HSE gives Nb2W4C3N3 (space group P3m1) a lowest zone-center optical phonon frequency (negative if imaginary) of 79.06 cm^-1.
MACE-MPA-0 (machine-learned potential) gives MgCdZn$_{4}$Se$_{6}$ (space group Cm) a lowest zone-center optical phonon frequency (negative if imaginary) of 47.25 cm^-1.